Within r2SCAN meta-GGA, a Ga atom (bonded to 4 O; 2.85 Å from the defect) at an O vacancy holding two H (charge +2; as one H on metal and a hydroxyl; the missing O was bonded to 2 In and 2 Zn; nearest metals In at 1.9 Å, In at 2.1 Å, Zn at 2.4 Å, Zn at 3.1 Å and Ga at 3.6 Å) in a-InGaZnO4 at a low density of 5.53 g/cm³ (remark: not checked against measurements; a learned potential made the glass; without the cell's charged background, about 0.2 eV higher per unit of positive charge; with the core hole its sign may differ) is found to have an initial-state Ga 1s binding-energy shift (relative to its element's mean in the defect-free film) of -0.43 eV and an initial-state Ga 1s binding-energy shift (relative to the same atom without the defect) of 0.11 eV.